[PBEsol] VMnRuZn (space group F-43m), point defect Ni_Ru, 1 in 8 (remark: doubtful): mean density of states in a window of roughly ±0.4 eV centred on EF = 0.728 states/eV per atom, spin polarization near the Fermi level = -58.60 %, total magnetization of the cell = 13.41 μB, maximum site-projected spin moment = 2.350 μB